DFT results

When the ST12 Ge(101) surface (top layer Ge, then 2 Ge, from the bulk band edges) is calculated with HSE06, the ionization potential is 5.47 eV. When Ge (Fd-3m) is measured, the ionisation energy is 4.8 eV (photoelectric threshold).